Simulation summary

crystal & case & theory & remark & atomic s spin population ρ_s in the PAW sphere [electrons] & p-electron spin moment of the atom within its PAW sphere [electrons] & d component of the site-projected spin magnetisation (PAW sphere) [electrons] \\
\hline
low-density amorphous InGaZnO4 (5.24 g/cm³) & Ga atom (neighbours O at 1.79, 1.82 and 1.82 Å; nearest metal Ga at 3.27 Å; 1.83 Å from the defect) at an O vacancy (charge +1; the missing O was bonded to 2 Ga and 1 Zn; nearest metals Ga at 1.7 Å, Ga at 1.8 Å, Zn at 3.3 Å, Ga at 3.9 Å and In at 3.9 Å) & LAK on r2SCAN geometries & a learned potential made the glass; this form is never the stable one in HSE06 & 0.015 & 0.029 & 0.011 \\